First-principles data

Within AM05, La substituting for Nb in Nb3S4 (space group P63/m) (8.33% La) is found to have a mean density of states in a window of roughly ±0.4 eV centred on EF of 0.396 states/eV per atom.

an AuZr2Ge2(1 0 0) slab (space group P4/mbm) (10.2 Å film) was studied in MS1 (remark: doubtful: it includes the strain energy of another functional's geometry), where its surface energy per unit area equals 1.66 J m⁻².

Within r2SCAN, a GaMn2Mo(1 1 0) slab (space group P4/mmm) (8.4 Å film) (remark: doubtful) is found to have a magnetization M of 1.43 Bohr magnetons per atom.

Within PBEsol, a (1 1 0)-oriented surface of cotunnite (PbCl2) (space group Pnma) (3.6 Å film) is found to have an average nearest-neighbour interatomic distance of 2.614 Å, a distance between the top and bottom atomic planes of the slab of 3.266 Å and a minimum nearest-neighbour distance of 2.548 Å.

Within rVV10, Bi2Sc2Sb2Te9 (space group Cm) (remark: doubtful: differences from other cells or methods may come from unequal k-meshes, smearings or other settings) is found to have an orientationally averaged effective hole mass (harmonic average) of 0.252 m_e.

Sr-site Rh in infinite-layer CuSrO2 (1 in 8) was studied in LDA, where its mean density of states in a window of roughly ±0.4 eV centred on EF equals 0.344 states/eV per atom.

Au4K3Cs (space group Im-3m) was studied in PET-OMAD-S+D3(BJ) (machine-learned potential), where its polycrystalline transverse sound velocity equals 1.195 km/s and its Debye temperature ΘD from the average sound velocity equals 130.7 K.

Within r2SCAN+SOC, C-site B in W4Ti2CN5 (space group P3m1) (1 in 4) is found to have a mean density of states in a window of roughly ±0.4 eV centred on EF of 0.424 states/eV per atom.